DFT (r2SCAN) predicts that hexagonal NbFeGe (P$\bar{6}$2m) has a magnetic moment of 0.00 μ_B/atom.